Computed values

[r2SCAN molecular dynamics] (110) surface of tungsten, initially bare, with 4.7 oxygen atoms added per square nanometer, recoil ejection of WO2 from the surface, outward-normal kick to the whole WO2 group incl. shared ligands, 10 W-W and 4 O-W bonds to the surface, W 1.15 Å below the highest atom, 0.85 nm² cell, 0 K, single trajectory at 14.04 eV recoil, departing fragment = kicked atoms plus ligands still attached, minus any that broke away: force pulling the departing fragment back at t = 197.74 fs = 0.56 eV/Å, force pulling the departing fragment back at t = 239.72 fs = -1.52 eV/Å, force pulling the departing fragment back at t = 308.58 fs = 0.12 eV/Å
[DFT (r2SCAN)] 4H-SiC, (Mg_{Si} + Si_{C}) complex, 4H polytype, charge +3, Cs symmetry, local vibrational mode: the highest of 4, mainly a stretch of C-Si, in a phonon gap (remark: its lab check passed, but had no case like this): isotopic shift Δν in the harmonic approximation (³⁰Si relative to ²⁸Si at the Si atom of the defect) = -2.2 cm-1
[r2SCAN molecular dynamics] H-passivated Si(111) (one H per top Si) after 7.8 per nm² of H-to-Cl exchange, one impact of a neutral 25 eV Ar atom, incident at 0° to the surface normal, trajectory 1.72 Å from Cl (height 2.1 Å above the top) and 1.72 Å from a top-level Si, 0 K slab, depth zero at the host's highest atom and increasing inward (remark: one trajectory, not a mean): depth z of the projectile 1.2 fs into the simulation = -5.33 Å, depth z of the projectile 7.1 fs into the simulation = -4.68 Å, depth z of the projectile 13 fs into the simulation = -4.03 Å, depth z of the projectile 19.1 fs into the simulation = -3.39 Å, depth z of the projectile 24.3 fs into the simulation = -2.87 Å, depth z of the projectile 25.7 fs into the simulation = -2.75 Å
[rev-vdW-DF2//r2SCAN+rVV10] initially bare tetragonal SrTiO3(001), TiO2-ended, after adsorbing 5.0 HCl per nm², reaction HCl(g) → HCl(surface, split or whole), 1.21 nm² cell (remark: not checked against measurements; a rebuilt layer, which a real surface needn't reach): ΔEr averaged over coverage from 0 to this value = -1.54 eV, coverage-averaged reaction energy, 2.5 nm⁻² → this coverage = -1.45 eV